DFT results

r²SCAN predicts that HgZn₃SSe₃ (Cm, No. 8) has an a-axis length of 13.43 Å, a b lattice parameter of 4.025 Å, a lattice parameter c of 7.040 Å, a calculated density of 5.901 g/cm^3, a nearest-neighbor distance averaged over all atoms of 2.425 Å and an angle β between the conventional lattice vectors a and c of 99.96 °.

r²SCAN gives TaNb3P8 (P1) (+2.4% biaxial strain in the (001) plane) a longest Nb bond length in the first coordination shell of 3.373 Å and an out-of-plane strain ε⊥ for the (001) orientation of -1.566 %.

SCAN+rVV10 predicts that MgCdS2 (P3m1) (on the lattice of MgZnS2) has an electron effective mass m* of 0.23 m₀.

HSE gives SrNiO₂ (P4/mmm, No. 123) (remark: doubtful) a computed minimum direct band gap of 2.518 eV.

HSE predicts that Pb₂NbTaO₆ (P4/mmm, No. 123) (pressurized to 4 GPa) has a computed electronic band gap of 0.0 eV.

HSEsol gives Bi2RuTiO6 (R-3m) (at 6 GPa) a computed electronic band gap of 0.7 eV.

PBEsol+DMFT predicts that V₂FePt₅ (P-4m2, No. 115) has a computed electronic band gap of 0.0 eV.

r²SCAN predicts that ZnNi₅ (R32, No. 155) has an average DOS within approximately ±0.2 eV of the Fermi level of 1.266 states/eV per atom, a near-EF spin polarization of -71.66 %, a maximum site-projected spin moment of 0.637 μB and an energy difference ΔE with respect to the Cmmm phase of 37.73 meV/atom.

HSE predicts that SrZn₂YTe₄ (P2/m, No. 10) has an elastic-constant Debye temperature TD of 158.0 K.

GFN1-xTB (tight binding) gives Ga₂AlAs₃ (Cmc2₁, No. 36) (-0.5% [100] uniaxial strain) a V/N of 23 Å3/atom.

GGA-PBEsol gives Rh₈Cu (I4/mmm, No. 139) (remark: without LO-TO splitting) a highest Γ-point phonon frequency of 229 cm-1.

MACE-MPA-0 (machine-learned potential) gives Mn2CoGe (P4/mmm) (-1.5% biaxial strain in the (001) plane) a V/N of 12 Å3/atom.

GGA-PBEsol gives Cs₂LiVI₆ (P-3m1, No. 164) (+3% uniaxial deformation along [0001], cell otherwise fixed) a net spin moment of 0.2 μ_B/atom.

r²SCAN gives K₂Li₂HfSe₄ (C2/m, No. 12) an elastic-constant Debye temperature TD of 253.2 K.

PET-OMat-S (machine-learned potential) predicts that RbLiIrCl₆ (P-31c, No. 163) has a formation enthalpy of -1.3 eV atom⁻¹.

LAK gives In3AlP2Sb2 (P3m1) a V/N of 30 Å3/atom.